Calculated properties

## Ag3BiO3 (space group I41), O vacancy
the study of a defect (r2SCAN, against HSE06's band edges) results
formation energy of V_O at midgap in the O-poor limit: 1.96 eV

## Rb₅NdO₄ (space group #61), O monovacancy
the study of a defect (r2SCAN, against HSE06's band edges) results
formation energy of V_O at midgap in the O-poor limit: 0.93 eV

## Sc₃IrO₆ (space group #148), O monovacancy
the study of a defect (r2SCAN, against HSE06's band edges) results
formation energy of V_O at midgap in the O-poor limit: 2.87 eV

## Rb4SnO3 (space group Pbca), O vacancy
the study of a defect (r2SCAN+rVV10, against HSE06's band edges) results
formation energy of V_O at midgap in the O-poor limit: 0.91 eV